Simulation summary

Crystal	System	Functional	Remark	Result
Cl-adsorbed InP(110) (θ = 16.3 Cl/nm², initially adsorbate-free surface)	1.47 nm² cell	r2SCAN+rVV10	a rebuilt layer, which a real surface needn't reach; from a provisional projection	average ICOHP per intact P–In backbond prior to modification, for raised surface P coordinated to 1 added Cl -5.06 eV; mean ICOHP per surviving P–In back bond on the modified surface (lifted surface P bonded to 1 of the added Cl atoms) -4.71 eV
initially bare bixbyite In2O3(111), after adsorbing 6.8 H per nm²	1.78 nm² cell	r2SCAN+rVV10	a rebuilt layer, which a real surface needn't reach; electrons probably enter the slab's conduction band, so it's sensitive to the cell and method; from a provisional projection	average O-In back-bond ICOHP before surface modification (bonds that stay intact, surface O that receives 1 added H) -4.18 eV; bond-averaged ICOHP for intact back bonds from surface O with 1 added H to neighboring In, after modification -2.86 eV